Crystal  Space group  System  Theory  Remark  Result
tetragonal Ca₃LaMg₄  P4/mmm, #123  -  PBEsol  -  energy of formation -0.08 eV per atom
tetragonal AuNb₂Ta₃  P4/mmm, #123  neutral antisite Nb on the Ta sublattice (Nb_{Ta}) (next to 4 Au, 4 Nb and 6 Ta), vs. pure elements, 24 atoms/cell  PBEsol  -  defect formation energy -0.03 eV
ScNiAl  P31m  Ga substituting for Al, 1 in 9  r2SCAN+SOC  doubtful: this method may have relaxed the cell to another structure than the given one  substitution energy -0.16 eV
Ag3Te  C2/m  neutral Te interstitial, 32-atom cell, Te-rich  r²SCAN  doubtful: it includes the strain energy of another functional's geometry  defect formation energy 2.93 eV